Simulation summary

| Crystal | Case | Theory | Remark | Areal density of Y(film)–Ta(electrode) contacts [per nm²] | Closest Y(film)···Ta(electrode) contact [Å] | Average length of interfacial contacts between Y atoms of the film and Ta atoms of the electrode [Å] |
|---|---|---|---|---|---|---|
| wurtzite Al0.75Y0.25N(0001) film sandwiched between C-terminated TaC(111) electrodes under short-circuit conditions | 8 cation monolayers, zigzag-chain minority-cation order, rs-TaC epitaxially strained to the film, abrupt interfaces, single-domain state, values for the interface that P points toward | r²SCAN+rVV10 | not checked against measurements; the electrode is strained by up to 6.2% | 8.1 | 3.57 | 3.66 |